Simulation summary

LAK run on SiGe3C2O2S2 in P1 finished: electron effective mass = 0.45 m_e
MACE-MPA-0 (machine-learned potential) run on BiSb₃SeTe₅ in No. 8, neutral selenium-on-antimony antisite (site 2 of 3), 30-atom cell, from the pure elements (remark: doubtful: it includes the strain energy of another functional's geometry) finished: formation energy = 0.96 eV
mBJ run on Ba4Zr2HfTiO12 in I4mm, N substituting for O (site 5 of 5), 4.17% N finished: net spin moment of the cell = 1 μB, largest spin moment on one atom = 0.548 μB
PET-OMat-S (machine-learned potential) run on VO₂(R), (001) surface plane, 4.3 Å film finished: surface energy = 1.67 J/m2
PET-OMat-S (machine-learned potential) run on Zr2Co2In in P4/mbm finished: volume = 17.1 Å³/atom
DFT (PBE) run on NaH (001) surface in No. 225, 21.6 Å film finished: calculated band gap = 3.27 eV
DFT (PBEsol) run on gamma-SnF₂ (001) surface in No. 92, 8.2 Å film finished: surface energy = 0.08 J/m2
DFT (PBEsol) run on AlNb₄TiC₂ in No. 187 finished: calculated band gap = 0.00 eV
r2SCAN meta-GGA run on MoAs₂ (100) surface in No. 12, 7.9 Å film finished: work function = 4.61 eV
rSCAN run on rhombohedral graphite (C), freestanding sheet, 3 layers finished: calculated band gap = 0.00 eV [measured: C (graphene, P6/mmm): band gap 0.0 eV (monolayer)]
MACE-MPA-0 (machine-learned potential) run on Al₂InScO₆ in No. 146 finished: shear modulus (Hill average) = 96.71 GPa, Young's modulus (Hill average) = 243.8 GPa, elastic constant C11 = 356.2 GPa, elastic constant C12 = 151.8 GPa, elastic constant C13 = 85.98 GPa, elastic constant C33 = 228.1 GPa
MACE-MPA-0 (machine-learned potential) run on IrMn₂Mg (100) surface in No. 40, 4.5 Å film (remark: not the ground state) finished: surface energy = 1.25 J/m2
DFT (PBEsol) run on Zr₂HfN₃ (001) surface in No. 71, 14.4 Å film finished: density of states within about 0.2 eV of the Fermi level = 0.370 states/eV per atom
DFT (PBE) run on NiPtRu₂ (110) surface in No. 99, 7.6 Å film finished: density of states within about 0.2 eV of the Fermi level = 1.364 states/eV per atom
DFT-LDA run on TaNbC2 in P-6m2, neutral B interstitial, 48-atom cell, from the pure elements finished: formation energy = 2.18 eV
r2SCAN+rVV10 run on Sn₅CdO₆ in No. 6, nitrogen atom occupying an oxygen lattice site (site 3 of 6), 8.33% N finished: density of states within about 0.4 eV of the Fermi level = 0.109 states/eV per atom
r2SCAN meta-GGA run on Ge₂SbGaTe₅ in No. 156, silicon atom occupying an antimony lattice site, 1 in 4 finished: density of states within about 0.4 eV of the Fermi level = 0.303 states/eV per atom
HSE06@PBE run on wurtzite ZnO in P63mc, (11-20) surface, 8.2 Å film finished: ionization potential = 7.57 eV [measured: ZnO (P63mc): ionisation energy 7.3 eV (n-type, photoelectric emission)]
RPBE run on CuNi₃Pt₂, slab cut parallel to the (001) plane, about 12 Å thick ({101} on the underlying tetragonal axes), with Ir for the outermost Ni finished: density of states within about 0.2 eV of the Fermi level = 1.332 states/eV per atom, spin polarisation near the Fermi level = -23.55 %, largest spin moment on one atom = 0.584 μB
DFT (PBE) run on CoNiCu in P3m1 (remark: doubtful: it includes the strain energy of another functional's geometry) finished: formation energy = 0.08 eV/atom
PET-MAD-S 1.6 (machine-learned potential) run on Al₃CuTi in No. 156, silver atom occupying a copper lattice site, 1 in 6 finished: substitution energy = 0.71 eV
MACE-MPA-0 (machine-learned potential) run on HfGe₂SiO₈ in No. 65 finished: shear modulus (Hill average) = 134.7 GPa, Young's modulus (Hill average) = 336.4 GPa, Poisson's ratio (Hill average) = 0.248
DFT-LDA run on TiOCl in Pmmn, sheet, 1 layer finished: work function = 5.46 eV
r2SCAN+rVV10 run on Sc₂Te₃ in No. 166, freestanding sheet, 1 layer finished: electron affinity = 4.83 eV